{"formula": "clean a-InGaZnO4 slab", "case": "reaction WF6 → WF5* + F* (dissociative adsorption), computational cell spanning 1.16 nm^2", "xc": "r²SCAN+rVV10", "remark": "one patch of a glass that a learned potential made; other bonds change too", "W-O distance at the transition state (a bond that the reaction forms) [Å]": 1.78, "F-Zn distance at the transition state (a bond that the reaction forms) [Å]": 2.03, "W-F distance at the transition state (a bond that the reaction breaks) [Å]": 2.90}